{"compound": "AlBP₂", "space_group": "R3m", "method": "DFT-PBEsol", "D_calc [g cm⁻³]": 2.615, "average nearest-neighbor distance [Å]": 2.076, "a-axis lattice constant [Å]": 3.505, "c-axis length [Å]": 17.86, "average distance from the P site to the atoms in its nearest-neighbour shell [Å]": 2.134}